Computed values

rhombohedral Ti2PTe2 (No. 166)
functional: r2SCAN, for the best-conducting or the mean polarisation
remark: above a zero of ε1 at 0.94 eV that is too damped to count
energy of the lowest plasmon for the best-conducting or the mean polarisation: 18.30 eV

tetragonal AcTeSe (No. 100)
functional: r2SCAN+rVV10, for the best-conducting or the mean polarisation
remark: above a zero of ε1 at 0.25 eV that is too damped to count
energy of the lowest plasmon for the best-conducting or the mean polarisation: 2.40 eV

hexagonal GaCuMg (No. 194), wavelength: 250, thickness: 10
functional: PBEsol, for the best-conducting or the mean polarisation
energy of the lowest plasmon for the best-conducting or the mean polarisation: 13.47 eV

tetragonal Ti5Hf2ScN8 (No. 139), wavelength: 633, thickness: 10
functional: PBEsol, for the best-conducting or the mean polarisation
energy of the lowest plasmon for the best-conducting or the mean polarisation: 2.53 eV

tetragonal Al2Au2Th (No. 139)
functional: r2SCAN, for the best-conducting or the mean polarisation
remark: above a zero of ε1 at 1.30 eV that is too damped to count
energy of the lowest plasmon for the best-conducting or the mean polarisation: 14.45 eV

LiPt2Ga (Fm-3m)
functional: r2SCAN, for the best-conducting or the mean polarisation
remark: above a zero of ε1 at 6.45 eV that is too damped to count
energy of the lowest plasmon for the best-conducting or the mean polarisation: 18.03 eV

rhombohedral Cu3S8 (No. 148)
functional: r2SCAN, for the best-conducting or the mean polarisation
energy of the lowest plasmon for the best-conducting or the mean polarisation: 2.07 eV

tetragonal Sn2SrNaP2 (No. 99)
functional: r2SCAN+rVV10, for the best-conducting or the mean polarisation
remark: above a zero of ε1 at 0.84 eV that is too damped to count
energy of the lowest plasmon for the best-conducting or the mean polarisation: 13.38 eV